Calculated properties

[r2SCAN] Rb3BiSe4 (I-43m): E_f = -0.92 eV/atom
[PBEsol] tetragonal MgHf2Sn (P4/mmm): elastic Debye temperature θD = 276.9 K
[PBEsol] monoclinic K2Al2Se3Te (C2) (remark: without LO-TO splitting): highest Γ-point phonon frequency = 372 cm^-1
[mBEEF] trigonal GaAlAsSb (P3m1): E_f = -0.36 eV/atom
[r2SCAN] orthorhombic NiAg3 (Pmmm) (remark: without LO-TO splitting): highest Γ-point phonon frequency = 202 cm^-1
[r2SCAN] SnGe3 (P3m1), -2% uniaxial strain along [11-20]: lattice constant a = 4.159 Å, cell length c = 6.897 Å, ρ_calc = 5.483 g/cm3, average nearest-neighbor distance ⟨dNN⟩ = 2.504 Å, smallest first-neighbour distance of tin = 2.580 Å, longest Sn bond length in the first coordination shell = 2.658 Å
[PBEsol] monoclinic NbV2Al3 (C2/m): average DOS within approximately ±0.4 eV of the Fermi level = 0.660 states/eV per atom, arithmetic mean of the Voigt and Reuss shear moduli = 69.46 GPa, aggregate Young's modulus Y (VRH) = 181.1 GPa, highest Gamma-point phonon wavenumber of the calculated cell = 375.2 cm^-1, enthalpy of mixing ΔH_mix from the Cmmm end members VAl and NbAl = 5.982 meV/atom, VRH Poisson's ratio = 0.303
[PBEsol] L12 CrPt3, +2.25% equibiaxial strain in (110), other strain components zero: theoretical energy band gap = 0.00 eV